HSE gives the (010) Y3Cu4Zn2 surface (space group C2/m) (6.4 Å thick layer) a density of states within about 0.2 eV of the Fermi level of 0.476 states/eV per atom.
mBEEF predicts that the (110) CrB-type YGe surface (11.8 Å thick layer) has a density of states within about 0.2 eV of the Fermi level of 0.654 states/eV per atom.
DFT-LDA predicts that a slab cut parallel to the (0001) plane of Fe2Co2Ge (thickness ≈ 12 Å, indices referred to the ordered cell) has a density of states within about 0.2 eV of the Fermi level of 0.735 states/eV per atom, a spin polarisation near the Fermi level of -25.90 % and a largest spin moment on one atom of 2.777 μB.
r2SCAN+D3(BJ) gives the (100) Ba4Sr4Ca5 surface (space group I4/m) (22.2 Å thick layer) a density of states within about 0.2 eV of the Fermi level of 1.337 states/eV per atom.
GGA-PBEsol predicts that the (11-20) surface of In2Ga2PSb3 (space group R-3m) (4.0 Å film) has a density of states within about 0.2 eV of the Fermi level of 0.229 states/eV per atom.
MS0 gives a slab cut parallel to the (0001) plane of Fe (thickness ≈ 8 Å) a density of states within about 0.2 eV of the Fermi level of 1.243 states/eV per atom, a spin polarisation near the Fermi level of -21.86 % and a largest spin moment on one atom of 2.527 μB.
HSE gives the (010) surface of YHf5N6 (space group C2/m) (9.6 Å film) a density of states within about 0.2 eV of the Fermi level of 0.342 states/eV per atom.
vdW-DF-C09 predicts that the (001) Fe4Pt3Pd2 surface (space group C2/m) (23.0 Å thick layer) has a density of states within about 0.2 eV of the Fermi level of 0.850 states/eV per atom, a spin polarisation near the Fermi level of -65.01 % and a largest spin moment on one atom of 3.214 μB.
HSE predicts that the (101) Nb4VIr5 surface (space group P4/mmm) (11.2 Å thick layer) has a density of states within about 0.2 eV of the Fermi level of 0.572 states/eV per atom.
GGA-PBEsol predicts that the (10-10) NbMoSi surface (space group P-62m) (6.0 Å thick layer) has a density of states within about 0.2 eV of the Fermi level of 0.682 states/eV per atom.
GGA-PBEsol gives a (100) film of YbAu2Si2 (about 11 Å thick, with Ni for the outermost Au) (remark: doubtful) a density of states within about 0.2 eV of the Fermi level of 1.505 states/eV per atom.
GGA-PBEsol predicts that the (110) Hf2Nb2CN3 surface (space group P2/m) (13.3 Å thick layer) has a density of states within about 0.2 eV of the Fermi level of 0.369 states/eV per atom.